DFT results

zincblende Ga0.75Sc0.25N with 16.7% B cation substitution (relaxed lattice parameters and positions (zero stress), one Ga28Sc12B8N48 SQS, no configurational averaging) was studied in HSE06 on r2SCAN+rVV10 geometries (remark: not checked against measurements), where its energy relative to the wurtzite phase equals 31.2 meV per formula unit.
Within HSE06 on r2SCAN+rVV10 geometries, layered hexagonal GaN co-doped with 16.7 cat% Zn and 16.7 cat% Ti, held flat (relaxed lattice parameters and positions (zero stress), one Ga32Zn8Ti8N48 SQS, no configurational averaging) (remark: not checked against measurements) is found to have an energy relative to the wurtzite phase of 312.4 meV per formula unit.
Within HSE06 on r2SCAN+rVV10 geometries, zincblende Al0.67Sc0.33N with 8.33% B cation substitution (relaxed lattice parameters and positions (zero stress), one Al28Sc16B4N48 SQS, no configurational averaging) (remark: not checked against measurements) is found to have an energy relative to the wurtzite phase of 123.9 meV per formula unit.
Within LDA, nonpolar layered hexagonal AlN in which the layers are held flat and indium substitutes for 25% of the cations by filling neighboring basal layers in sequence (supercell of Al36In12N48, σij = 0 for all components) (remark: not checked against measurements) is found to have an energy relative to the wurtzite phase of 354.3 meV per formula unit.